| formula | symmetry | case | method | remark | energy relative to the P-3m1 order with 50% unlike pairs [meV/atom] |
|---|---|---|---|---|---|
| PtSeTe | No. 156 | 100% unlike-species pairs, P3m1 ordering | PET-OMAD-S (machine-learned potential) | doubtful: it includes the strain energy of another functional's geometry | -5.927 |